Formula; Space group; System; measured; Functional; Remark; Result
Cs2Ag2CdAs2; C2/m; -; -; DFT-HSE06; -; calculated E_g 2.2 eV
SrZrSi; P21/m; -; -; DFT-r2SCAN; the magnetic order is undecided; net magnetization 0.0 μB/atom
InTiO3; P21/c; -; -; r²SCAN+U; -; "crystal density 4.97 g/cm³; decomposition energy ΔE_d (compound minus competing phases) 18 meV per atom"
ThMn2GaSi; I4mm; (112) surface plane; -; DFT-r2SCAN; -; surface energy per unit area 1.5 J/m^2
K5BaNb6O18; P-3m1; double counting: following, bands: r2scan, kelvin: 600; -; r²SCAN+DMFT at 600 K, paramagnetic; -; "DMFT gap in the paramagnetic phase 0.0 eV; mass enhancement m*/m from DFT+DMFT 1.08; Sommerfeld coefficient γ per formula unit from DMFT 19.0 mJ/(mol K²); largest dynamically screened local magnetic moment along a single axis in the paramagnetic phase (DMFT) 0.08 μ_B; largest instantaneous local magnetic moment along one axis from DMFT 1.35 μ_B"
WZn3As4; P-1; -; -; r²SCAN+rVV10; -; "crystal density 7.75 g/cm³; decomposition energy ΔE_d (compound minus competing phases) 94 meV per atom"
Ti2Mo3Al5; Cmmm; -; -; DFT-r2SCAN; -; formation enthalpy -0.3 eV/atom
NiFeHfO5; P-1; -; -; r²SCAN+U; -; "maximum local magnetic moment 3.86 μ_B; spontaneous magnetization 0.49 T; magnetic energy difference ΔE = E_other − E_FM (lowest-energy other order) -48 meV per magnetic atom"
delafossite CuCoO2; -; -; -; DFT-HSE06; -; formation enthalpy -1.1 eV/atom
Fe3Al; Pm-3n; -; Fe3Al (Fm-3m): saturation moment per atom 1.3 μB; revTPSS; -; net magnetization 1.6 μB/atom
CrS; C2/c; (11-1) surface; -; DFT-r2SCAN; perhaps lowered by a distortion; surface energy per unit area 0.8 J/m^2
HfNiAs2; Pbam; -; -; r²SCAN+rVV10; -; formation enthalpy -0.8 eV/atom
Ba2NiPdO5; P21/c; -; -; r²SCAN+U; -; "crystal density 6.10 g/cm³; decomposition energy ΔE_d (compound minus competing phases) 51 meV per atom"
La3NiO4; R-3m; -; -; DFT-r2SCAN; -; V/N 16 Å³ per atom
Mg4TaN4; C2/m; -; -; DFT-r2SCAN; -; V/N 12 Å³ per atom
SmCoSi2; Cmcm; (111) surface plane, spin polarization neglected; -; DFT-r2SCAN; -; E_vac − E_F 4.1 eV